Calculated properties

According to hybrid DFT (HSE06), the (010) surface of MgAgInSe3 in Cm (8.5 Å film) has a surface energy σ of 0.33 J m⁻².
According to hybrid DFT (HSE06), the (1 0 0) face of TaRh2Zn in No. 139 (6.1 Å thick) (remark: doubtful: it includes the strain energy of another functional's geometry) has a surface energy σ of 2.59 J m⁻².